Computed values

1. Rh3Ge (I4/mcm, tetragonal): r2SCAN unscreened free-electron (Drude) plasma energy 2.93 eV, energy of the lowest plasmon mode 17.17 eV, localized surface plasmon resonance quality factor −ε_1/ε_2 at 633 nm 0.13, solar absorptance of an opaque sample 35 %, visible light transmittance of a 10 nm film 13 %, width of the hyperbolic region 0.00 eV